Simulation summary

[DFT-r2SCAN] Na3ScF6 in R3: G-modulus = 23 GPa, elastic modulus = 59 GPa
[DFT-r2SCAN] hexagonal ScAlCO in P6₃mc, no. 186: compression modulus = 185 GPa
[DFT-PBEsol] orthorhombic aluminum arsenate in Pnma, no. 62: volumetric mass density = 4.33 g/cm³; vs experiment: AlAsO4 (trigonal, P3121): density 3.25 g/cm³ (298 K)
[HSE (33% exact exchange) defect energies in mass action] SnSe, doped with 10^19.9 cm⁻³ Na, grown at 700 °C with anion share 1 and 10^−3 bar of hydrogen: decimal logarithm of the hole number density per cubic centimetre = 20.05, dopant supersaturation = -0.0579 eV